First-principles data

We ran HISS on a Si dangling bond (backed by three C) with added H near the interface of nitrided SiO2 on the polar faces of 4H-SiC (0.7 Å into the 4H-SiC from interface 1, the Si face, (0001), of 4H-SiC against nitrided SiO2) (remark: one site in one model; shallow levels aren't counted; a lower structure may be missing) and found that its equilibrium defect charge for any Fermi-level position in the band gap of 4H-SiC is 0.00 e.